Crystal  Space group  System  Functional  Remark  Result
wurtzite aluminum nitride  #186  Zn-for-Al substitution  HSE  a lower state may be missing; not checked against measurements  zero phonon line (electron capture at charge 0) 4.69 eV; relaxation energy (electron capture at charge 0) 0.64 eV; mean phonon energy (electron capture at charge 0) 74 meV; lower bound on the Huang Rhys factor (electron capture at charge 0) 8.6; classical barrier to nonradiative capture (electron capture at charge 0) 6.44 eV; emission peak if radiative (electron capture at charge 0) 4.05 eV
interstitial hydrogen in amorphous InGaZnO4 quenched at 270 K/ps  -  -  DD-PBE0  a learned potential made the glass; leaves out levels buried in the valence band  standard deviation over sites of the filled Kohn-Sham level of H (charge -1) 0.22 eV